Simulation summary

crystal; system; theory; remark; Fermi contact term for ⁶⁹Ga [MHz]; b(⁶⁹Ga) (axial hf term, A∥ = a + 2b) [MHz]
α-gallium nitride; nearest-neighbor As_N–Mn_Ga pair, charge +1, spin 3/2, about Cs symmetry, nucleus: Ga with 4 N at 1.91 to 1.97 Å, 2.84 Å from the atom with the most spin, mean of 2 alike; HSE06 hybrid DFT; the isotropic part lacks core polarization; 13.0; 0.97